Q: What does SCAN give for In2AlAs3 (space group I-4m2)?
A: The volume per atom is 26.2 Å³ per atom.

Q: What does vdW-DF-cx give for S$_{2}$Se$_{8}$Sn$_{3}$V$_{2}$ (space group No. 156) (remark: doubtful: it includes the strain energy of another functional's geometry)?
A: The formation energy is -0.52 eV/atom.